We ran r2SCAN + spin-orbit coupling on Pt2Ni5Fe4 [C2/m] and found that its orbital moment per Pt atom for M ∥ [−0.27 0 1] is 0.081 μB and its orbital moment μL of Pt for b-axis magnetisation is 0.086 μB.